Computed values

We ran DFT-PBEsol on Hf2In2N in #166 and found that its volume is 18.2 Å³/atom.